Simulation summary

formula, system, theory, remark, energy of the transition state with respect to the separated reactants [eV], "inhibitor-induced shift in transition-state energy (inhibited minus uninhibited surface, each at its best site) [eV]"
bare Ru(0001), "reaction Ru(tmm)(CO)3 → Ru(tmm)(CO)2* + CO* (Ru(tmm)(CO)3 = tricarbonyl(trimethylenemethane)ruthenium) at a full inhibitor layer of trimethoxy(propyl)silane (bound by Si(nPr)(OMe)3 → SiC6H15O3* + ½ H2; 1.9 per nm²), 1.57 nm² cell", optB88-vdW//r2SCAN+rVV10, "not checked against measurements; the inhibitors move aside, over an unknown barrier; the top may be a constrained point on the way into the layer", 0.44, 3.59